amorphous HfO2 with 6.7 OH per nm², reaction Hf(NMe2)4 → HfC8H24N4(H)* (in which the surface's O-H bond parts, with what it took from the surface in brackets; Hf(NMe2)4 = tetrakis(dimethylamido)hafnium) at a full inhibitor layer of dichlorodimethylsilane (bound by SiMe2Cl2 + H* → SiC2H6Cl* + HCl; 3.3 per nm²), 1.19 nm² cell by r²SCAN+rVV10 (remark: one patch of a glass that a learned potential made) -> reacting N···H separation at the transition state 1.41 angstrom, reacting O···H separation at the transition state 1.18 angstrom